First-principles data

Task: estimate the SevenNet-l3i5 (machine-learned potential) result for a neutral O vacancy (next to 2 Ge and 1 Sn) in SnGeO4 [Pnc2] (24-atom cell, from the pure elements).
Answer: formation energy E_f 3.9 eV

Q: What does PET-MAD-S 1.6 (machine-learned potential) give for a neutral N vacancy (next to 4 Ti and 2 Zr) in ZrTiN2 [P4/mmm] (32-atom cell, from the pure elements)?
A: The formation energy E_f is 2.8 eV.

Q: What does RPBE give for a neutral Te vacancy (next to 4 Cd and 2 Sn) in Pb2CdSn3Te6 [P4/mmm] (24-atom cell, from the pure elements) (remark: doubtful: it includes the strain energy of another functional's geometry)?
A: The formation energy E_f is 1.7 eV.

Task: estimate the SevenNet-l3i5 (machine-learned potential) result for a neutral Mo vacancy in WMoSi4 [Cmmm] (36-atom cell, from the pure elements).
Answer: formation energy E_f 3.1 eV

Task: estimate the PBE result for a neutral Ta monovacancy in MoN3TaW [#156] (24-atom cell, from the pure elements).
Answer: formation energy E_f 0.6 eV

Task: estimate the PBE result for a neutral Ti vacancy (site 1 of 4) in Ti9WGe6 [Amm2] (32-atom cell, from the pure elements).
Answer: formation energy E_f 2.5 eV

Q: What does PBEsol give for a neutral S monovacancy in InRbS2 [#140] (32-atom cell, from the pure elements)?
A: The formation energy E_f is 2.4 eV.

Task: estimate the MACE-MPA-0 (machine-learned potential) result for a neutral Nb monovacancy in ilmenite LiNbO3 (40-atom cell, from the pure elements).
Answer: formation energy E_f 13.2 eV